Calculated properties

compound, system, functional, remark, result
"silicon (100) surface (2×1) whose dimers each carry one hydrogen atom and one OH group, with all the groups on the same side of the row", "C atom (in CH4O2S, which has no bond to the surface; bonded to 3 H and S) of reacted MeSO3H (split into CH4O2S (with no bond to the surface) and O (on Si)), areal coverage of 0.85 per square nanometer", r2SCAN ΔSCF on r2SCAN+rVV10 geometries, "its lab check passed, but had no case like this; other products may be lower", C 1s XPS peak position on a binding-energy scale zeroed at the adsorbate-free surface's vacuum level and calibrated with one measured line 289.64 eV
clean (0001) surface of ruthenium, "C atom (in CH3Al; bonded to 3 H and Al) of reacted AlMe3 (split into CH3Al (on Ru) and 2 × CH3 (on Ru)), areal coverage of 0.99 per square nanometer", PBEsol ΔSCF on r2SCAN+rVV10 geometries, "its lab check passed, but had no case like this; other products may be lower", BE(C 1s) relative to the Fermi edge with single-line experimental calibration 283.60 eV
hydroxylated monoclinic HfO2 (-111) facet with 2.3 terminal OH and 2.3 μ-OH groups per nm², "C atom (in C8H11O2Si; bonded to 2 C and Si) of the adsorbed product of the step O-H* + SiPh(OMe)3 → O-SiPh(OMe)2* + MeOH, areal coverage of 0.76 per square nanometer", r2SCAN ΔSCF on r2SCAN+rVV10 geometries, "its lab check passed, but had no case like this; the product may have lower forms", C 1s XPS peak position on a binding-energy scale zeroed at the adsorbate-free surface's vacuum level and calibrated with one measured line 288.68 eV
amorphous SiO2 bearing 4.1 silicon-bound CH3 groups per square nanometer, "C atom (in C4H8O; bonded to 3 H and C) of reacted butanal (turned into C5H11O (with CH3 from the slab, on Si)), areal coverage of 0.69 per square nanometer", r2SCAN ΔSCF on r2SCAN+rVV10 geometries, "its lab check passed, but had no case like this; one small patch, and a learned potential made the glass; other products may be lower", C 1s XPS peak position on a binding-energy scale zeroed at the adsorbate-free surface's vacuum level and calibrated with one measured line 289.73 eV
clean RuAl(110) slab, "C atom (in C5H5Mg; bonded to H, 2 C and Mg; one of 5 alike) of reacted MgCp2 (split into C5H5Mg (on Al and Ru) and C5H5 (on Ru)), areal coverage of 1.00 per square nanometer", PBEsol ΔSCF on r2SCAN+rVV10 geometries, "its lab check passed, but had no case like this; other products may be lower; a charge-transfer final state, so the main line may lie higher", BE(C 1s) relative to the Fermi edge with single-line experimental calibration 284.31 eV
gaseous diethoxy(methyl)silane (SiHMe(OEt)2), "C atom (bonded to 3 H and C; one of 2 alike), isolated molecular species", HSE06 ΔSCF on r2SCAN+rVV10 geometries, -, "C 1s binding energy (referenced to the vacuum level, calibrated to one measured line) 290.63 eV; C 1s chemical shift referenced to the carbon atom bonded to 4 H in the free CH4 molecule -0.21 eV"
clean (110) surface of molybdenum, "C atom (in C6H6N; bonded to H and 2 C, and to Mo of the surface; C-C 1.43 to 1.46 Å, C-surface Mo 2.25 Å; one of 2 alike) of the adsorbed product of the step aniline → NHPh* + H* (aniline dissociates at a bond to H), areal coverage of 0.89 per square nanometer", PBEsol ΔSCF on r2SCAN+rVV10 geometries, "its lab check passed, but had no case like this; the product may have lower forms", BE(C 1s) relative to the Fermi edge with single-line experimental calibration 284.06 eV
bare (0001) face of beta-Si3N4, "C atom (in C3H8N; bonded to 3 H and N) of the adsorbed product of the step Hf(NEtMe)4 → Hf(NEtMe)3* + NEtMe*, areal coverage of 0.67 per square nanometer", r2SCAN ΔSCF on r2SCAN+rVV10 geometries, "its lab check passed, but had no case like this; the surface is metastable, as it has a lower form; the product may have lower forms", C 1s XPS peak position on a binding-energy scale zeroed at the adsorbate-free surface's vacuum level and calibrated with one measured line 290.42 eV
"fluorinated wurtzite ZnO(10-10), with 11.9 F per nm²", "C atom (in CHO2; bonded to H and 2 O) of reacted HCOOH (split into CHO2 (on Zn) and H (on O)), areal coverage of 0.75 per square nanometer", PBEsol ΔSCF on r2SCAN+rVV10 geometries, "its lab check passed, but had no case like this; the surface is metastable, as it has a lower form; other products may be lower; less sure, as electrons probably drifted into a level that the hole pulls down", C 1s XPS peak position on a binding-energy scale zeroed at the adsorbate-free surface's vacuum level and calibrated with one measured line 294.89 eV
clean (111) surface of iridium, "C atom (bonded to 3 H and S) of intact adsorbed MeSH, areal coverage of 0.98 per square nanometer", RPBE ΔSCF on r2SCAN+rVV10 geometries, "its lab check passed, but had no case like this", BE(C 1s) relative to the Fermi edge with single-line experimental calibration 284.82 eV
amorphous Al2O3 on amorphous InGaZn4O7, added C atom (bonded to 1 H at 1.09 Å and 4 Zn at 1.92 to 2.05 Å; 2.0 Å into the amorphous InGaZn4O7 from the interface) at C on O's site with added H (charge -1; 1.6 Å into the amorphous InGaZn4O7 from the interface) in a stack, PBEsol ΔSCF on HSE06 geometries, atoms' shifts narrowly missed their lab check; one small model of the interface; a lower structure may be missing, "XPS binding energy of C 1s from the valence-band edge of amorphous InGaZn4O7, with single-line calibration to experiment 280.81 eV"
clean α-Al2O3(0001) surface, "C atom (in CH3; bonded to 3 H, and to Al of the surface) of reacted AlMe2(OiPr) (split into C4H10AlO (on Al and O) and CH3 (on Al)), areal coverage of 0.73 per square nanometer", r2SCAN ΔSCF on r2SCAN+rVV10 geometries, "its lab check passed, but had no case like this; other products may be lower", C 1s XPS peak position on a binding-energy scale zeroed at the adsorbate-free surface's vacuum level and calibrated with one measured line 288.85 eV
gaseous hexane, "C atom (bonded to 2 H and 2 C; the higher in binding energy of 2 such; one of 2 alike), isolated molecular species", PBEsol ΔSCF on r2SCAN+rVV10 geometries, -, "C 1s binding energy (referenced to the vacuum level, calibrated to one measured line) 290.48 eV; C 1s chemical shift referenced to the carbon atom bonded to 4 H in the free CH4 molecule -0.36 eV"
clean GaN(10-10) slab, "C atom (in C4H12NSi; bonded to 3 H and N; one of 2 alike) of reacted SiMe3(NMe2) (split into C4H12NSi (on Ga and N) and CH3 (on Ga)), areal coverage of 1.01 per square nanometer", r2SCAN ΔSCF on r2SCAN+rVV10 geometries, "its lab check passed, but had no case like this; other products may be lower", C 1s XPS peak position on a binding-energy scale zeroed at the adsorbate-free surface's vacuum level and calibrated with one measured line 291.27 eV
clean (001) face of TiSi2 in the C54 structure, "C atom (bonded to H and 2 C; one of 4 alike) of intact adsorbed RuCp2, areal coverage of 0.64 per square nanometer", r2SCAN ΔSCF on r2SCAN+rVV10 geometries, "its lab check passed, but had no case like this; the thin slab distorts; the surface is metastable, as it has a lower form; partly dissociated, with a bond stretched by over 18%; a charge-transfer final state, so the main line may lie higher", BE(C 1s) relative to the Fermi edge with single-line experimental calibration 284.17 eV
gaseous tert-butylamine (tBuNH2), "C atom (bonded to N and 3 C), isolated molecular species", RPBE ΔSCF on r2SCAN+rVV10 geometries, -, "C 1s binding energy (referenced to the vacuum level, calibrated to one measured line) 291.43 eV; C 1s chemical shift referenced to the carbon atom bonded to 4 H in the free CH4 molecule 0.59 eV"
clean TiN(100) slab, "C atom (in C5H2F5O2; bonded to 2 F and C) of reacted hexafluoroacetylacetone (enol) (split into C5H2F5O2 (on Ti) and F (on Ti)), areal coverage of 0.86 per square nanometer", r2SCAN ΔSCF on r2SCAN+rVV10 geometries, "its lab check passed, but had no case like this; other products may be lower", BE(C 1s) relative to the Fermi edge with single-line experimental calibration 288.75 eV
clean (111) surface of aluminum, "C atom (bonded to O, and to Al of the surface) of intact adsorbed CO, areal coverage of 0.91 per square nanometer", r2SCAN ΔSCF on r2SCAN+rVV10 geometries, "its lab check passed, but had no case like this", BE(C 1s) relative to the Fermi edge with single-line experimental calibration 285.83 eV
clean (110) surface of tungsten, "C atom (in C5H5; bonded to H and 2 C, and to 2 W of the surface) of the adsorbed product of the step RuCp2 → Ru(C5H5)* + C5H5*, areal coverage of 0.88 per square nanometer", RPBE ΔSCF on r2SCAN+rVV10 geometries, "its lab check passed, but had no case like this; the product may have lower forms", BE(C 1s) relative to the Fermi edge with single-line experimental calibration 284.30 eV
"bare cubic TaN(100), distorted", "C atom (in C3H9Si; bonded to 3 H and Si; one of 3 alike) of reacted SiMe3(NMe2) (split into C3H9Si (on N) and C2H6N (on Ta)), coverage 0.65 per nm²", RPBE ΔSCF on r2SCAN+rVV10 geometries, "its lab check passed, but had no case like this; the thin slab distorts; the surface is metastable, as it has a lower form; the slab is probably too thin, so it may be 0.4 eV off; other products may be lower", BE(C 1s) relative to the Fermi edge with single-line experimental calibration 285.07 eV
"clean NiSi(010) (Pnma setting, b the shortest axis)", "C atom (bonded to H and 2 C, and to Si of the surface) of intact adsorbed CoCp(CO)2, areal coverage of 0.89 per square nanometer", RPBE ΔSCF on r2SCAN+rVV10 geometries, "its lab check passed, but had no case like this; the thin slab distorts; the surface is metastable, as it has a lower form; partly dissociated, with a bond stretched by over 18%; a bond of the surface opens", BE(C 1s) relative to the Fermi edge with single-line experimental calibration 284.20 eV
gaseous tetraethyltin (SnEt4), "C atom (bonded to 3 H and C; one of 4 alike), isolated molecular species", RPBE ΔSCF on r2SCAN+rVV10 geometries, -, "C 1s binding energy (referenced to the vacuum level, calibrated to one measured line) 290.30 eV; C 1s chemical shift referenced to the carbon atom bonded to 4 H in the free CH4 molecule -0.54 eV"
clean (111) surface of rhodium, "C atom (in C2H5Zn; bonded to 3 H and C) of the adsorbed product of the step ZnEt2 → ZnEt* + Et*, areal coverage of 1.01 per square nanometer", PBEsol ΔSCF on r2SCAN+rVV10 geometries, "its lab check passed, but had no case like this; the product may have lower forms", BE(C 1s) relative to the Fermi edge with single-line experimental calibration 283.94 eV
gaseous butylphosphonic acid (BuPO3H2), "C atom (bonded to 2 H, C and P), isolated molecule", PBEsol ΔSCF on r2SCAN+rVV10 geometries, -, "C 1s binding energy (referenced to the vacuum level, calibrated to one measured line) 290.91 eV; C 1s chemical shift referenced to the carbon atom bonded to 4 H in the free CH4 molecule 0.07 eV"